First-principles data

We ran DFT (PBEsol) on monoclinic Co3PdTe8 [C2/m] (+1.6% uniaxial strain along [010]) and found that its DOS within ~0.4 eV of E_F is 0.537 states/eV per atom, its total energy per atom referenced to zero strain is 1.201 meV per atom and its σ (uniaxial, tension positive) is 1.097 GPa. When orthorhombic Zr2CrMnCo2 [Cmcm] is calculated with HSE06 hybrid DFT (remark: doubtful: it relaxed to a cell whose proportions differ from the given one's by over 8%), the DOS within ~0.4 eV of E_F is 0.555 states/eV per atom, the DOS spin polarization near E_F is -11.37 % and the maximum site-projected spin moment is 3.937 μB. We ran BLYP on RhIn2 [I4/mcm] and found that its DOS within ~0.4 eV of E_F is 0.564 states/eV per atom, its VRH shear modulus G is 25.88 GPa, its E_Hill is 66.29 GPa, its second-order elastic constant C11 is 81.67 GPa, its second-order elastic constant C12 is 46.26 GPa and its second-order elastic constant C13 is 24.76 GPa. We ran HSE06 hybrid DFT on tetragonal BaMnNiAs2 [I-4m2] (spins up-up-down) and found that its DOS within ~0.4 eV of E_F is 0.307 states/eV per atom, its DOS spin polarization near E_F is 28.94 % and its maximum site-projected spin moment is 3.893 μB. We ran r2SCAN meta-GGA on rhombohedral V7Cr6 [R-3m] (+4.5% biaxial strain in the (0001) plane, other dimensions held) (remark: doubtful: the average over energy may be far from the value at the Fermi level itself, and can even change the other way) and found that its DOS within ~0.4 eV of E_F is 0.991 states/eV per atom. When triclinic RuCo3NiAg3 [P1] (P1 order with 53% unlike pairs) is calculated with r2SCAN meta-GGA, the DOS within ~0.4 eV of E_F is 0.787 states/eV per atom, the DOS spin polarization near E_F is -57.08 % and the maximum site-projected spin moment is 2.076 μB. When orthorhombic PbO2 [Pnma] (+3% uniaxial strain along [010], other dimensions held) is calculated with DFT (PBEsol) (remark: doubtful: the average over energy may be far from the value at the Fermi level itself, and can even change the other way), the DOS within ~0.4 eV of E_F is 0.571 states/eV per atom. When orthorhombic CoPd2 [Immm] (spins up-up-down-down) is calculated with BEEF-vdW, the DOS within ~0.4 eV of E_F is 1.323 states/eV per atom and the maximum site-projected spin moment is 2.066 μB. We ran DFT (PBEsol) on triclinic InSbTe4 [P-1] and found that its DOS within ~0.4 eV of E_F is 0.577 states/eV per atom. We ran mBEEF on orthorhombic Ni2AuCu6Sn3 [Imm2] (at 20 GPa) and found that its DOS within ~0.4 eV of E_F is 0.349 states/eV per atom. When orthorhombic Ti5CrMn6 [Immm] is calculated with r2SCAN meta-GGA, the DOS within ~0.4 eV of E_F is 0.944 states/eV per atom. We ran DFT (PBEsol) on tetragonal HgInGa4Se8 [P-42m] and found that its DOS within ~0.4 eV of E_F is 0.284 states/eV per atom, its VRH shear modulus G is 10.57 GPa, its E_Hill is 28.48 GPa, its second-order elastic constant C11 is 42.62 GPa, its second-order elastic constant C12 is 26.77 GPa and its second-order elastic constant C13 is 25.75 GPa. When layered LiTiS2 [P-3m1] is calculated with optB88-vdW, the DOS within ~0.4 eV of E_F is 0.478 states/eV per atom. When Cu12Si5 [R32] is calculated with r2SCAN meta-GGA, the DOS within ~0.4 eV of E_F is 0.271 states/eV per atom. When rhombohedral W3Ti2Si2C7 [R3m] (at 1.5 GPa) is calculated with BEEF-vdW (remark: doubtful: the average over energy may be far from the value at the Fermi level itself, and can even change the other way), the DOS within ~0.4 eV of E_F is 0.406 states/eV per atom. When hexagonal Ti4InAs3 [P63/mmc] (+1% biaxial strain in the (11-20) plane) is calculated with mBEEF, the DOS within ~0.4 eV of E_F is 0.661 states/eV per atom.